RPBE on r2SCAN+rVV10 geometries run on a shorted capacitor of polar (Pca21) HfO2 (001) between W(110) electrodes, 8 cation planes thick, bcc W strained to fit the film, abrupt single-domain model, polarization counted from cubic fluorite, with 1/2 O added for each outermost cation at its top interface, at the top electrode (remark: the same calculation in r2SCAN+rVV10 missed its lab check; includes any change in the interface's bonding) finished: n-type Schottky barrier for P away from the electrode relative to P toward it = -0.14 eV
r2SCAN+rVV10 run on orthorhombic (Pca2_1) Hf0.5Zr0.5O2(001) ferroelectric capacitor with W(111) electrodes at zero bias, single-domain cation-ordered film of 8 cation layers, sharp interfaces, bcc W electrodes strained to the film lattice, P relative to cubic fluorite (remark: this method missed its lab check; the electrode is strained by up to 6.7%; includes any change in the interface's bonding) finished: n-type Schottky barrier for P away from the electrode relative to P toward it = -0.91 eV, λ_eff of the electrode/film interface = -0.062 Å
PBEsol with a finer k-mesh on r2SCAN+rVV10 geometries run on shorted ferroelectric capacitor with P4mm PbTiO3(001) meeting the terminal Co plane of CoAl(001) at both interfaces, 16 cation planes thick, ending in TiO2 below and PbO above, CsCl-type CoAl strained to fit the film, abrupt single-domain model, at the bottom electrode (remark: the same calculation in r2SCAN+rVV10 missed its lab check; carriers spilled into the film in r2SCAN+rVV10, so barriers and fields reflect a pinned band edge, not the interface; sensitive to spin; includes any change in the interface's bonding) finished: n-type Schottky barrier for P away from the electrode relative to P toward it = 0.93 eV
PBEsol with a finer k-mesh on r2SCAN+rVV10 geometries run on short-circuited RuO2(100)/Hf0.5Zr0.5O2(001)/RuO2(100) capacitor with a polar Pca2_1 film and O-terminated electrodes, 8 cation planes thick, ordered alloy, rutile RuO2 strained to fit the film, abrupt single-domain model, polarization counted from cubic fluorite, with 1 O added for each outermost cation at its top interface, at the top electrode (remark: the same calculation in r2SCAN+rVV10 missed its lab check; carriers spilled into the film in r2SCAN+rVV10, so barriers and fields reflect a pinned band edge, not the interface; sensitive to spin; includes any change in the interface's bonding) finished: n-type Schottky barrier for P away from the electrode relative to P toward it = -1.17 eV
PBEsol with a finer k-mesh on r2SCAN+rVV10 geometries run on ferroelectric orthorhombic (Pca2_1) ZrO2(001) sandwiched between CoAl(110) electrodes under short-circuit conditions, 8-cation-layer monodomain film, abrupt interfaces, CsCl-type CoAl electrodes strained to match, cubic fluorite as the polarization reference (remark: the same calculation in r2SCAN+rVV10 missed its lab check; the electrode is strained by up to 6.5%; sensitive to spin; includes any change in the interface's bonding) finished: n-type Schottky barrier for P away from the electrode relative to P toward it = -1.06 eV
r2SCAN+rVV10 run on orthorhombic (Pca2_1) Hf0.5Zr0.5O2(001) ferroelectric capacitor with Mo(110) electrodes at zero bias, 8 cation planes thick, ordered alloy, bcc Mo strained to fit the film, abrupt single-domain model, polarization counted from cubic fluorite, with Nb in place of the metal of the electrode's first plane at its top interface, at the top electrode (remark: this method missed its lab check; includes any change in the interface's bonding) finished: n-type Schottky barrier for P away from the electrode relative to P toward it = -0.13 eV, λ_eff of the electrode/film interface = -0.010 Å
PBEsol with a finer k-mesh on r2SCAN+rVV10 geometries run on short-circuited TaN(111)/Hf0.5Zr0.5O2(001)/TaN(111) capacitor with a polar Pca2_1 film and Ta-terminated electrodes, 8 cation planes thick, ordered alloy, rock-salt TaN strained to fit the film, abrupt single-domain model, polarization counted from cubic fluorite, with 1/2 H added for each outermost cation at its top interface, at the top electrode (remark: the same calculation in r2SCAN+rVV10 missed its lab check; an electrode reconstructed; includes any change in the interface's bonding) finished: n-type Schottky barrier for P away from the electrode relative to P toward it = -0.12 eV
LDA on r2SCAN+rVV10 geometries run on a shorted capacitor of polar (Pca21) Hf0.5Zr0.5O2 (001) between V(110) electrodes, 8 cation planes thick, ordered alloy, bcc V strained to fit the film, abrupt single-domain model, polarization counted from cubic fluorite (remark: the same calculation in r2SCAN+rVV10 missed its lab check; includes any change in the interface's bonding) finished: n-type Schottky barrier for P away from the electrode relative to P toward it = 0.34 eV
RPBE on r2SCAN+rVV10 geometries run on a shorted capacitor of wurtzite Al0.86B0.14N (0001) between MoSi2(110) electrodes, 8 cation planes thick, ordered alloy with zigzag chains of the rarer cation, tetragonal MoSi2 strained to fit the film, abrupt single-domain model (remark: the same calculation in r2SCAN+rVV10 missed its lab check; an electrode reconstructed; includes any change in the interface's bonding) finished: n-type Schottky barrier for P away from the electrode relative to P toward it = 0.33 eV
r2SCAN+rVV10 run on wurtzite Al0.67Sc0.33N(0001) capacitor with short-circuited Mo(110) electrodes, 8 cation planes thick, ordered alloy with zigzag chains of the rarer cation, bcc Mo strained to fit the film, abrupt single-domain model, with Sc in place of all the outermost cations at its top interface, at the top electrode (remark: this method missed its lab check; carriers spilled into the film in r2SCAN+rVV10, so barriers and fields reflect a pinned band edge, not the interface; includes any change in the interface's bonding) finished: n-type Schottky barrier for P away from the electrode relative to P toward it = -2.76 eV, λ_eff of the electrode/film interface = -0.103 Å
spin-polarized r2SCAN+rVV10 on geometries relaxed without spin run on wurtzite Al0.67Sc0.33N(0001) capacitor with short-circuited Pt(111) electrodes, 8 cation planes thick, ordered alloy with zigzag chains of the rarer cation, fcc Pt strained to fit the film, single domain, with 1/3 F added for each outermost cation at its top interface, at the top electrode (remark: the same calculation in r2SCAN+rVV10 missed its lab check; an interface reacted; includes any change in the interface's bonding) finished: n-type Schottky barrier for P away from the electrode relative to P toward it = 1.13 eV
spin-polarized r2SCAN+rVV10 on geometries relaxed without spin run on short-circuited TiN(111)/HfO2(001)/TiN(111) capacitor with a polar Pca2_1 film and Ti-terminated electrodes, NaCl-type TiN strained onto a film of 8 cation planes, sharp-interface monodomain model, polarization relative to the cubic CaF₂-type structure (remark: the same calculation in r2SCAN+rVV10 missed its lab check; includes any change in the interface's bonding) finished: n-type Schottky barrier for P away from the electrode relative to P toward it = -0.15 eV
PBEsol with a finer k-mesh on r2SCAN+rVV10 geometries run on short-circuited TiB2/wz-Ga0.67Sc0.33N/TiB2 heterostructure (B-terminated electrodes, all layers (0001)-oriented), 8-cation-plane film, minority cations ordered in zigzag chains, AlB2-prototype TiB2 strained to the film's in-plane lattice, single domain (remark: the same calculation in r2SCAN+rVV10 missed its lab check; the electrode is strained by up to 5.3%; an electrode reconstructed; an interface reacted; includes any change in the interface's bonding) finished: n-type Schottky barrier for P away from the electrode relative to P toward it = -0.80 eV
RPBE on r2SCAN+rVV10 geometries run on (0001)-oriented wurtzite AlN between short-circuited titanium-terminated TiN(111) electrodes, 8 cation planes thick, rock-salt TiN strained to fit the film, abrupt single-domain model, with 1/3 N added for each outermost cation at its top interface, at the top electrode (remark: the same calculation in r2SCAN+rVV10 missed its lab check; includes any change in the interface's bonding) finished: n-type Schottky barrier for P away from the electrode relative to P toward it = -0.08 eV
LDA on r2SCAN+rVV10 geometries run on short-circuited TiN(111)/ZrO2(001)/TiN(111) capacitor with a polar Pca2_1 film and Ti-terminated electrodes, 8 cation planes thick, rock-salt TiN strained to fit the film, abrupt single-domain model, polarization counted from cubic fluorite, with 1/2 H added for each outermost cation at its top interface, at the bottom electrode (remark: the same calculation in r2SCAN+rVV10 missed its lab check; a band edge is near the Fermi level in r2SCAN+rVV10, so carriers may spill into the film; electrons in the film probably pin an interface's barrier; includes any change in the interface's bonding) finished: n-type Schottky barrier for P away from the electrode relative to P toward it = 0.49 eV
LDA on r2SCAN+rVV10 geometries run on a shorted capacitor of tetragonal (P4mm) PbTiO3 (001) between RuO2-ended SrRuO3(001) electrodes, 17 cation planes thick, ending in PbO, cubic perovskite SrRuO3 strained to fit the film, abrupt single-domain model, with Ca in place of all the outermost cations at its top interface, at the top electrode (remark: the same calculation in r2SCAN+rVV10 missed its lab check; sensitive to spin; a band edge is near the Fermi level in r2SCAN+rVV10, so carriers may spill into the film; includes any change in the interface's bonding) finished: n-type Schottky barrier for P away from the electrode relative to P toward it = 1.31 eV